According to r²SCAN+rVV10, the (100) face of In5 P3 Te3 (Cm) has a surface formation energy of 0.6 J m⁻². At the r²SCAN level, the (10-10) face of Fe3 Sc2 Si1 (P6_3/mmc) shows a surface formation energy of 2.0 J m⁻². According to PBEsol, the (101) surface of Hf2N (P42/mnm) has a surface formation energy of 2.6 J m⁻². At the r²SCAN level, the (112) face of Al1 La1 Si1 (I4_1md) shows a surface formation energy of 1.0 J m⁻². At the r²SCAN level, the (100) face of Bi17 Fe1 O36 Y6 (P1) (remark: perhaps lowered by a distortion) shows a surface formation energy of 0.4 J m⁻². According to r²SCAN, the (001) face of Mn5 Si1 (C2/m) has a surface formation energy of 1.9 J m⁻². At the r²SCAN level, the (01-2) face of triclinic potassium gadolinium molybdate shows a surface formation energy of 0.4 J m⁻². According to r²SCAN+rVV10, the (110) surface of Ca2AgZn (P4/mmm) has a surface formation energy of 0.8 J m⁻². At the r²SCAN level, the (10-10) face of Al1 C2 Ta2 Ti1 (P6_3/mmc) shows a surface formation energy of 2.2 J m⁻². According to r²SCAN+rVV10, the (101) face of Ge1 Li2 Te4 Zn1 (I-4) (remark: may be polar) has a surface formation energy of 0.4 J m⁻². Experimentally, Ti (P63/mmc) has a mean surface energy of 1.7 J/m². At the r²SCAN+rVV10 level, the (10-12) surface of α-Ti (P63/mmc) shows a surface formation energy of 2.4 J m⁻². At the r²SCAN level, the (11-20) face of Sn2 Zr1 (P6_222) shows a surface formation energy of 1.2 J m⁻².